Computed values

crystal & space group & case & theory & remark & result \\
\hline
Ru4Ni & Immm & (010) surface, 3.7 Å film & HSE06 & - & density of states within about 0.2 eV of the Fermi energy 1.065 states/eV per atom \\
Cd$_{2}$HgSSe$_{2}$ & P3m1 & As atom occupying a Se lattice site (next to 1 Cd and 3 Hg), on 1 of 8 sublattice sites & optB88-vdW & doubtful: it includes the strain energy of another functional's geometry & substitutional energy 1.23 eV \\
FeCoPd$_{2}$P$_{2}$ & P$\bar{4}$m2 & Sb atom occupying a P lattice site, on 1 of 8 sublattice sites & HSE06 & - & density of states within about 0.4 eV of the Fermi energy 0.338 states/eV per atom \\
V$_{2}$CGe & R3m & (11$\bar{2}$0) surface plane, 8.8 Å slab & HSE06 & - & workfunction 3.97 eV \\